Simulation summary

monoclinic Al5GaAs3Sb3 (space group Cm) by r²SCAN -> unit cell dimension a 21.79 Å, b lattice parameter 4.191 Å, lattice constant c 7.254 Å
Hf2FePdSb2 (space group I-42d) by r2SCAN+rVV10 (remark: doubtful) -> hole effective mass (harmonic mean over directions) 1.310 m0
tetragonal CoRuCaAs2 (space group I-4m2) by HSE12s -> density of states within about 0.2 eV of the Fermi energy 0.257 states/eV per atom
monoclinic ZnInLaSe3 (space group P21/m) by HSE06 -> volume 31.1 A^3/atom
tetragonal lithium chloride (LiCl) (space group P42/mnm), (101) slab, film thickness 10.1 Å by SCAN+rVV10 -> IP 7.77 eV
(110)-oriented tetragonal AlIr2W surface (space group P4/mmm), film thickness 4.0 Å by r2SCAN+SOC (remark: doubtful: it includes the strain energy of another functional's geometry) -> surface energy per unit area 2.94 J/m²
tetragonal dizirconium silicide (Zr2Si) (space group I4/mcm), niobium replacing zirconium, site fraction 1/16 by mBEEF -> density of states within about 0.4 eV of the Fermi energy 0.521 states/eV per atom
monoclinic CuLaS2 (space group P21/c), selenium replacing sulfur (3-fold site), site fraction 1/16 by r²SCAN -> unit cell dimension a 6.609 Å, b lattice parameter 7.336 Å, lattice constant c 6.958 Å, average distance from the dopant site to its 3 nearest neighbors 2.543 Å, relative change in volume per atom 0.679 %